First-principles data

Task: estimate the r2SCAN meta-GGA result for Lu2Ba3Se6 in I4/mmm, tetragonal.
Answer: V/N 33.1 Å^3/atom

Task: estimate the r2SCAN meta-GGA result for AgInSn in C2/m (-1% uniaxial strain along [001]).
Answer: V/N 24.8 Å^3/atom

Task: estimate the r2SCAN+rVV10 result for CoTeCl in P-1, triclinic (cell parameters taken from CoSeCl) (remark: doubtful).
Answer: mh* (harmonic average over directions) 1.307 m_0

Task: estimate the DFT (PBEsol) result for Ti3MoRu3Co in P4mm.
Answer: electronic DOS in a window of about ±0.2 eV centered on the Fermi energy 0.612 states/eV per atom, spin polarization around the Fermi energy -4.13 %, Voigt–Reuss–Hill shear modulus 91.70 GPa, Young's modulus (Voigt–Reuss–Hill average) 243.1 GPa, elastic constant C11 365.1 GPa and elastic constant C12 120.5 GPa